Computed values

HSE06 ΔSCF on r2SCAN+rVV10 geometries predicts that an O atom (in C2CoNO3; bonded to C; one of 2 alike) of the adsorbed product of the step Co(CO)3(NO) → Co(CO)2(NO)* + CO on hydroxylated monoclinic HfO<sub>2</sub>(-111) surface (2.3 terminal OH/nm², 2.3 bridging OH/nm²) (surface concentration Γ = 0.76 nm⁻²) (remark: its lab check passed, but had no case like this; the product may have lower forms; less sure, as electrons probably drifted into a level that the hole pulls down) has a core-level O 1s binding energy (from the vacuum level of the adsorbate-free surface, calibrated to one measured line) of 538.40 eV and a core-level O 1s binding-energy shift (relative to the substrate's own line) of 3.21 eV. r2SCAN ΔSCF on r2SCAN+rVV10 geometries predicts that an O atom (in C12H29O4Zr; bonded to H, C and Zr; donating an H bond to O) of reacted Zr(OiPr)4 (turned into C12H29O4Zr (with H from the slab, on O)) on OH-terminated α-cristobalite SiO<sub>2</sub>(101) bearing 4.9 single Si–OH groups per square nanometer (surface concentration Γ = 0.61 nm⁻²) (remark: its lab check passed, but had no case like this; other products may be lower) has a core-level O 1s binding energy (from the vacuum level of the adsorbate-free surface, calibrated to one measured line) of 538.35 eV, a core-level O 1s binding-energy shift (relative to the substrate's own line) of 0.38 eV, an initial-state part of the O 1s shift (relative to the substrate's own line) of 0.50 eV and a final-state (screening) part of the O 1s shift (relative to the substrate's own line) of -0.12 eV.